Computed values

At the ωB97X-D3(BJ) level, gaseous ReCl3⁺ (quartet, cation of: rhenium trichloride) shows a Re–Cl distance (center to ligand) of 2.154 angstrom and a Cl–Re–Cl interatomic angle of 120 deg.